First-principles data

amorphous Ga-Zn-O with Ga:Zn = 1:2, O atom (bonded to 2 Ga and 1 Zn at 1.84 to 2.00 Å), defect-free, quenched sample 3
functional: r2SCAN with semicore states
remark: such values missed their lab check; a learned potential made the glass
¹⁷O QCC (C_Q): 5.63 MHz

fluorite calcium difluoride, substitutional Na impurity at the Ca site (NaCa), net spin 1 μB at charge 0 and 0 μB at charge -1
functional: DD-r2SCAN
ε(0/-) − Ev: 3.23 eV
Ec − ε(0/-): 9.53 eV

bare Ru(0001) surface, band of the Ru-S stretch of S bonded to C and three Ru (the lower in wavenumber of 2 such; one mode per cell) at the reacting site after the step EtSH → SEt* + H* (EtSH dissociates at a bond to H), 1.0 nm² cell
functional: PBEsol
remark: not checked against measurements; the product may have lower forms
out-of-plane IR intensity per cell: 0.1 km/mol

the aqueous cleavage of the Si-F bond of Si(SiH3)3-F (a cluster model of silicon after a halogen's etch) by acid hydrolysis with H3O⁺, 4 further explicit waters, etchant at 1 mol/L, an alternative to the lowest path found, direct path with no adduct
functional: PBE0-D3(BJ)/SMD//B3LYP-D4
remark: this method missed its lab check; probably too high, as the hydronium must stay beside the bond
Δ‡G at 25 °C (greatest increase from the reactants or any preceding local minimum): 74.7 kJ/mol

first intermediate in the aqueous cleavage of the B-O bond of B(OH)2-OSi(OH)3 (a cluster model of borosilicate glass) by water, 4 further explicit waters, in pure water, associative path; at this point: adduct
functional: B3LYP-D4/C-PCM
B–O distance to the leaving group: 1.432 Å

monoclinic hafnium dioxide, substitutional Sc impurity at the Hf site paired with a substitutional Lu impurity at the Hf site (ScHf–LuHf), charge -1, spin 1/2, about C1 symmetry, nucleus: O with 2 Hf at 2.00 to 2.09 Å and 1 Lu at 2.14 Å, 2.88 Å from the atom with the most spin
functional: r2SCAN on HSE06 geometries
remark: this charge is never the stable one; in a test radical the isotropic part was over 25% off the all-electron value
isotropic hyperfine parameter a for ¹⁷O: -6.65 MHz
¹⁷O dipolar hyperfine coupling T (A∥ = a_iso + 2T): -5.67 MHz

cubic diamond (carbon), substitutional Tc (TcC), charge 0, spin 1/2, about D2d symmetry, nucleus: C with 4 C at 1.52 to 1.54 Å, 5.06 Å from the atom with the most spin, mean of 4 alike
functional: PBEsol on HSE06 geometries
isotropic ¹³C hyperfine coupling constant: 2.50 MHz
axial component b of the carbon-13 hyperfine tensor (A∥ = a + 2b): 0.26 MHz
∫(ρ↑ − ρ↓) dV over the atom's Voronoi cell: 0.002 electrons

zircon-type hafnium orthosilicate, missing Hf atom paired with a substitutional Ti impurity at the Hf site (VHf–TiHf), charge 0
functional: r2SCAN
Bader charge on a single O atom at 1.2 Å from the defect centre: -1.34 e
Bader charge on a single O atom at 1.9 Å from the defect centre: -0.77 e
q_Bader(O) at 2.6 Å from the defect centre (mean of 3 atoms, lower-valued of 2 distinct sets there): -1.45 e
Bader charge of one O atom 2.6 Å from the defect center (higher value of the 2 types at that distance): -0.79 e
Bader charge on a single O atom at 2.8 Å from the defect centre: -1.43 e
Bader charge on a single O atom at 2.9 Å from the defect centre: -0.84 e

wurtzite gallium(III) nitride, substitutional F impurity at the N site paired with a substitutional F impurity at the N site (FN–FN), charge +1, spin 1/2, about C1 symmetry, nucleus: Ga with 1 F at 1.88 Å, 2 N at 1.92 to 1.93 Å and 1 Ga at 2.51 Å, 3.19 Å from the atom with the most spin
functional: r2SCAN on HSE06 geometries
remark: this charge is never the stable one
nuclear quadrupole coupling constant (NQCC) of gallium-69: 47.2 MHz
∫(ρ↑ − ρ↓) dV over the atom's Voronoi cell: 0.160 electrons

ordered Ga0.75Al0.25P (P-43m), substitutional W impurity at the Ga site (WGa), an ordered alloy
functional: r2SCAN
distance between W and its nearest neighbor P in the +1 charge state: 2.38 Å
displacement of W from the lattice site in charge state +1: 0.01 Å
distance between W and its nearest neighbor P in the 0 charge state: 2.36 Å
displacement of W from the lattice site in charge state 0: 0.01 Å
distance between W and its nearest neighbor P in the -1 charge state: 2.35 Å
displacement of W from the lattice site in charge state -1: 0.01 Å

CH2* on Rh(111) bearing 2.5 pre-adsorbed N,N′-dimethylacetamidinate (Me-amd) ligands per nm², 1.57 nm² cell, Me-amd: N,N'-dimethylacetamidinate
functional: RPBE//rev-vdW-DF2
remark: the same calculation in rev-vdW-DF2 missed its lab check on clean surfaces; the clean surface's cell may differ in width
change in adsorbate binding energy from the clean surface (positive = weakened, negative = strengthened): 0.28 eV

adsorbate-free hexagonal La2O3(0001), band of the antisymmetric deformation of CH3 bonded to N (mixed with the umbrella of CH3 bonded to N; 4 modes per cell) at the reacting site after the step SiMe3(NMe2) → SiMe3* + NMe2*, 1.2 nm² cell
functional: r2SCAN+rVV10
remark: the product may have lower forms
band composition (share of the assigned motion): 77 %

(10-10) surface of β-phase Si3N4, originally clean, then O-substituted (2 N replaced by 3 O, 3.0 per nm²), recoil ejection of SiO from the surface, kick along the outward normal to the group SiO as a whole with ligands that it shared with its neighbours, which has 2 Si-N, 1 Si-O and 1 O-Si bonds to the surface and whose Si lies 0.88 Å below the highest atom, 1.32 nm² cell at 0 K, one trajectory after a recoil of 13.9 eV
functional: r2SCAN molecular dynamics
polar emission angle of SiO2 on clearing the surface: 47 degrees
in-plane COM kinetic energy of the outgoing SiO2 as it escapes the surface: 0.61 eV
internal (rotational + vibrational) kinetic energy of the ejected SiO2 as it comes clear: 0.73 eV
kinetic energy Ek of the slab as the SiO2 comes free of the surface: 2.19 eV
max atomic displacement (slab atoms, at the time of SiO2 escape): 0.85 Å

the reaction Pt(CH3)3(Cp)* → Pt(CH3)2(Cp)* + CH3* on Si-terminated PtSi(011) (axes b < a < c) precovered with 17.7 Pt per nm², 1.58 nm² cell
functional: rev-vdW-DF2
remark: this method missed its lab check on clean surfaces' barriers; the barrier may be far too high, as the path may not begin at the reactant's lowest pose
saddle-point energy with respect to the gaseous reactant: -0.99 eV

the reaction Si(CH3)3* → Si(CH3)2* + CH3* on Al/Cu-terminated θ-CuAl2(101)
functional: r2SCAN+rVV10//rev-vdW-DF2
remark: the same calculation in rev-vdW-DF2 missed its lab check
Ea from the adsorbed reactant: 0.54 eV

P21/c HfO2 with 12.5% Y on the cation sublattice, 3.12% compensating vacancies on the O sublattice and sequential dopant filling of adjacent (010) cation planes (indexed in the polar cell), stress-free, Hf28Y4O62 cell
functional: r2SCAN+rVV10
remark: not checked against measurements
Hill-averaged bulk modulus: 180 GPa
shear modulus (Voigt–Reuss–Hill average): 91 GPa

M-phase (P21/c) ZrO2 (111) film with 6 layers of metal ions and vacuum on both sides, bare, doped with 1 Sr for Zr and 1 O vacancy per 49 Å² cell, dopants in the second cation layer
functional: r2SCAN+rVV10
remark: not checked against measurements; includes a lasting rearrangement of the host
E_sol vs. SrO (rock salt, consumed) and ZrO2 (monoclinic, released): 0.255 eV per Sr
doping-induced change in the vacuum level difference (dopant-side surface minus opposite surface): -0.52 eV

IrAl (Pm-3m), substitutional Cu impurity at the Al site (CuAl)
functional: optB86b-vdW on r2SCAN geometries
remark: not checked against measurements; may not be converged with the cell's size
dissolution energy of Cu with elemental bulk Cu and Al as reference states: 1.12 eV

ordered AlSb0.75As0.25 (P-43m), substitutional Au impurity at the Al site (AuAl), an ordered alloy
functional: G₀W₀@r2SCAN + r2SCAN+rVV10 relaxation energies
remark: spin-orbit coupling matters here, and is left out; less sure for a partly filled d or f shell; not converged with the cell's size; not checked against measurements
ε(-/2-) − Ev: 1.03 eV

rearranged form of bare C54-TiSi2(001), after adsorbing 7.7 O per nm², reaction H2O(g) → O(surface) + H2(g), 1.57 nm² cell
functional: RPBE//r2SCAN+rVV10
remark: not checked against measurements; a rebuilt layer, which a real surface needn't reach
ΔEr averaged over coverage from 0 to this value: -1.17 eV

gaseous SnH2(NCMe), name: (acetonitrile)dihydridotin
functional: binary-encounter-Bethe (BEB) theory on G0W0 levels//ωB97X-D3(BJ)
remark: not checked against measurements
total electron-impact ionization cross section Q_ion(8 eV): 0.222 Å²
total electron-impact ionization cross section Q_ion(10 eV): 1.21 Å²
total electron-impact ionization cross section Q_ion(12 eV): 2.43 Å²
total electron-impact ionization cross section Q_ion(15 eV): 4.10 Å²
total electron-impact ionization cross section Q_ion(20 eV): 6.79 Å²
total electron-impact ionization cross section Q_ion(30 eV): 10.2 Å²

a-InGaZnO (In:Ga:Zn = 1:1:4), O atom (bonded to 2 Ga and 2 Zn; 3.65 Å from the defect) at an O vacancy with one H 3.0 Å away (charge -1; as H on metal; the missing O was bonded to 1 In and 2 Zn; the metals nearest to the vacant site are In at 1.5 Å, Zn at 1.7 Å, Zn at 2.6 Å, Ga at 3.1 Å and Zn at 3.1 Å)
functional: HSE06 on r2SCAN geometries
remark: such values missed their lab check; a learned potential made the glass; metals trap two of the electrons, and in HSE06 such forms are almost never as stable as charge +1
¹⁷O QCC (C_Q): -3.68 MHz

added Au atom in a-Si2N2O, charge -1, mean over cells' lowest sites
functional: r2SCAN
remark: this method missed its lab check; a learned potential made the glass
nearest-neighbor distance of Au: 2.25 Å

one HF molecule on free-standing monolayer h-BN with a triangular 16-atom hole (ten B and six N) whose 12 rim atoms are replaced by O, the relaxed defect's two sides differ, and one is called the upper, in its physisorption well on the upper side
functional: r2SCAN+rVV10
height of its centre of mass above the sheet's mid-plane: 2.14 Å
in-plane radial distance r of the center of mass from the defect center: 4.08 Å
angle between the line from the molecule's F to its H and the normal that points away from the sheet: 169 degrees
Bader charge q of the molecule: -0.03 e
shortest H(molecule)–O(sheet) distance: 1.97 Å
fluorine-hydrogen bond length in the molecule: 0.943 Å

amorphous Ga-Zn oxide (Ga:Zn = 2:1), O atom (bonded to 2 Ga and 1 Zn at 1.84 to 2.10 Å) (the higher in coupling of 2 such), defect-free, quenched sample 6
functional: LAK on r2SCAN geometries
remark: such values missed their lab check; a learned potential made the glass
¹⁷O QCC (C_Q): 4.24 MHz

Hf(NH3)I3(ads) → Hf(NH3)I2(ads) + I(ads) on HfN(100) with mixed Hf/N termination
functional: RPBE//rev-vdW-DF2
Ea from the adsorbed reactant: 0.18 eV

Zn at the coincidence-site interface joining W(001) to TiN(001), one solute atom per 0.80 nm², matched at 8:9 surface cells, rotated by 45°, TiN strained by -0.2% and -0.2%
functional: r2SCAN
remark: not checked against measurements; an idealized interface, with no sites tried inside the TiN
E_seg,min (from a bulk W substitutional site, negative if bound): -1.86 eV

ordered In0.25Al0.75P (P-43m), substitutional Ce impurity at the Al site (CeAl), an ordered alloy, in the growth that favours it most, with chemical potentials relative to the elements of -2.81 eV for Ce and -0.74 eV for Al
functional: r2SCAN with HSE06 band edges
remark: not checked against measurements
E_form at the VBM (q = +1): 1.84 eV
E_form at the VBM (q = 0): 2.41 eV
defect formation energy with EF halfway between the VBM and CBM: 2.41 eV

borophosphosilicate glass with three B and two P to 14 Si (modelled as Si28B6P4O75), reaction P-O + HBr → P-Br + H-O of one molecule with one P-O bond, at one 1.58 Å bond picked as typical, with the attacked P bonded to 4 O, and the leaving O to 1 B and 1 P at an angle of 140° to the bond, with the molecule beside it, before it reacts
functional: r2SCAN+rVV10
remark: the glass is a bond-switching model
r(P_attacked–O_leaving): 1.55 Å
distance between the attacked P and the Br of the molecule: 3.64 Å
distance between the attacking molecule's bromine and the transferring hydrogen: 1.56 Å
distance between the leaving-group oxygen and the transferring hydrogen: 3.22 Å

hafnium diboride (HfB2) (P6/mmm), interstitial H diffusion, no tunneling, in the fastest direction, within the (001) plane
functional: RPBE + harmonic transition-state theory on rescaled r2SCAN geometries and vibrations
remark: not checked against measurements
log₁₀[D(100 °C)/(m² s⁻¹)]: -14.0
log₁₀[D(400 °C)/(m² s⁻¹)]: -10.8
log₁₀[D(800 °C)/(m² s⁻¹)]: -9.3
effective activation energy of diffusivity, −kB d(ln D)/d(1/T), at 400 °C: 0.53 eV
log10 of the diffusion pre-exponential factor D0 (m²/s) at 400 °C: -6.8

gas-phase ion-pair formation e⁻ + RhCp(vtms)(CO) → RhCp(CO)⁻ + SiMe3(vinyl)⁺ + e⁻, vtms: vinyltrimethylsilane
functional: ωB97M-V//ωB97X-D3(BJ)
remark: not checked against measurements
0 K thermochemical threshold energy: 9.61 eV

CoSi2(111) with Si–Co–Si trilayer termination and 0.9 O atoms nm⁻² adsorbed on the initially clean surface, 1.10 nm² cell
functional: r2SCAN+rVV10
mean Bader atomic charge of added O coordinated to 1 Co and 1 Si: -1.37 e
average O–Co bond distance of added O atoms bonded to 1 Co and 1 Si: 1.918 Å
mean Si–O bond length for added O bonded to 1 Co and 1 Si: 1.608 Å